{"compound": "gas-phase addition pathway from MoOCl3 + HCl to Mo(OH)Cl4", "method": "ωB97X-D3(BJ)", "Hirshfeld charge of Mo in the first reactant [e]": 0.76, "reacting H-Cl bond distance in reactant 2 [Å]": 1.28, "H–Cl Mayer bond order in the second reactant (reacting bond)": 0.99}
{"compound": "oxidative addition reaction MoCl4 + NH3 → MoH(NH2)Cl4 in the gas phase", "method": "ωB97X-D3(BJ)", "Hirshfeld charge of Mo in the first reactant [e]": 0.61, "reacting N-H bond distance in reactant 2 [Å]": 1.01, "N–H Mayer bond order in the second reactant (reacting bond)": 1.00, "Hirshfeld atomic charge q(N) in the second reactant [e]": -0.33}
{"compound": "the gas-phase addition MoO2Cl2 + HI → MoO(OH)Cl2I", "method": "ωB97X-D3(BJ)", "Hirshfeld charge of Mo in the first reactant [e]": 0.89, "reacting H-I bond distance in reactant 2 [Å]": 1.61, "H–I Mayer bond order in the second reactant (reacting bond)": 0.99}
{"compound": "gas-phase addition pathway from MoO2Br2 + Si2H6 to MoO(SiH3O)(SiH3)Br2", "method": "ωB97X-D3(BJ)", "Hirshfeld charge of Mo in the first reactant [e]": 0.83, "second-reactant Si-Si bond length for the bond that reacts [Å]": 2.33, "Mayer bond order of the reacting Si–Si bond in the second reactant": 0.95, "q_Hirshfeld(Si) at the reaction site in reactant 2 [e]": 0.2}